The reaction FC6H4NH2* → FC6H4NH2 at a full inhibitor layer of FC6H4NH2 (bound by FC6H4NH2 + OH* → C6H5NF* + H2O; 3.3 per nm²) on OH-terminated amorphous HfO₂ (6.7 OH nm⁻²) (1.19 nm² cell) was studied in transition-state theory on rev-vdW-DF2//r2SCAN+rVV10 (remark: r2SCAN+rVV10 missed its lab check on layers' densities and losses; one patch of a glass that a learned potential made), where its Arrhenius activation energy of the gaseous product's desorption step, 250 °C equals 1.00 eV and its log10 of the desorption rate constant of the gaseous product in s⁻¹ at 250 °C equals 8.4.

Bis(ethylcyclopentadienyl)ruthenium adsorbed on a full inhibitor layer of octylphosphonic acid (bound by OctPO3H2 + OH* → PC8H18O3* + H2O; 4.1 per nm²), less one molecule per cell, on amorphous SiO2 with 4.1 OH per nm² (1.45 nm² cell) was studied in transition-state theory on optB88-vdW//r2SCAN+rVV10 (remark: not checked against measurements; one patch of a glass that a learned potential made; the reference layer relaxed to a lower form; the slab has a lower form; with estimated vibrations), where its Arrhenius desorption activation energy of the intact molecule at 250 °C equals 0.90 eV, its lg(k_des/s⁻¹), molecular desorption, T = 150 °C equals 7.5, its lg(k_des/s⁻¹), molecular desorption, T = 250 °C equals 9.6 and its lg(k_des/s⁻¹), molecular desorption, T = 350 °C equals 11.0.

The reaction [C2H5S]* + Hf(NMe2)4 → NMe2* + [C2H5S]Hf(NMe2)3 (Hf(NMe2)4 = tetrakis(dimethylamido)hafnium) at a full inhibitor layer of diethyl disulfide (bound by Et2S2 → 2 C2H5S*; 2.5 per nm²), less one molecule per cell, on clean Ru(0001) surface (1.57 nm² cell) was studied in r2SCAN+rVV10 (remark: not checked against measurements; an unconfirmed saddle), where its TS energy relative to separated reactants equals -0.32 eV and its E_TS − E_IS, with the adsorbed state as initial state (IS) equals 1.10 eV.

The reaction Cu(dmap)2 → Cu(dmap)* + dmap* (Cu(dmap)2 = bis(1-dimethylamino-2-propoxo)copper) at a full inhibitor layer of aniline (bound by aniline → C6H6N* + ½ H2; 4.5 per nm²) on TiN (100), bare (1.78 nm² cell) was studied in rev-vdW-DF2//r2SCAN+rVV10 (remark: not checked against measurements; a surface atom is drawn up, over an unknown barrier; from a constrained structure, not a true saddle; its electronic state is in doubt), where its E_TS − E_IS, with the adsorbed state as initial state (IS) equals 4.87 eV.